Simulation summary

## β-ZrF$_{4}$(100) surface, ligand transfer F* + SOCl2 → Cl* + SOFCl, which hands Cl to a top Zr atom (originally bonded to 6 F), periodic surface cell, 1.54 nm² in area
RPBE//r²SCAN+rVV10 results
remark: not checked against measurements
adsorption energy before reaction (negative if bound): 0.33 eV
reaction energy at infinite separation of both reactants and products: 0.40 eV
energy of the adsorbed products relative to the separated reactants, before desorption: 1.02 eV
reaction energy of the product desorption step: -0.61 eV